- LaRuIn₅ (space group P4/mmm, no. 123), neutral ruthenium interstitial (Ruᵢ), supercell of 28 atoms: r²SCAN density of states within about 0.4 eV of the Fermi energy 0.455 states/eV per atom
- PdNb₂Te₆, molybdenum atom occupying a niobium lattice site (Mo_Nb) in a sheet, 1/6 substitution: r²SCAN density of states within about 0.4 eV of the Fermi energy 0.285 states/eV per atom
- D019 Ti3Sn (space group P63/mmc), Na substituting for Sn, 1 in 6: HSE12 density of states within about 0.4 eV of the Fermi energy 0.549 states/eV per atom
- TiNi₆Zn (space group P4/mmm, no. 123): r2SCAN+rVV10 density of states within about 0.4 eV of the Fermi energy 0.620 states/eV per atom, spin polarisation near the Fermi level -52.45 %, largest local magnetic moment (spin contribution) 0.298 μB
- Ca4Au5Si3 (space group Cm), Sn substituting for Si (site 3 of 3), 1 in 9: r2SCAN+D3(BJ) density of states within about 0.4 eV of the Fermi energy 0.301 states/eV per atom
- HfAg3S4 (space group P-43m), V substituting for Hf, 1 in 4: AM05 density of states within about 0.4 eV of the Fermi energy 0.590 states/eV per atom
- Y₄AsSe₃ (space group I4/mmm, no. 139), lanthanum atom occupying an yttrium lattice site (La_Y) (next to 2 As and 4 Se), 1/16 substitution: PBEsol density of states within about 0.4 eV of the Fermi energy 0.418 states/eV per atom
- Ir₂Si (space group Pnma, no. 62), nickel atom occupying a silicon lattice site (Ni_Si), 1/8 substitution: HSE06 density of states within about 0.4 eV of the Fermi energy 0.348 states/eV per atom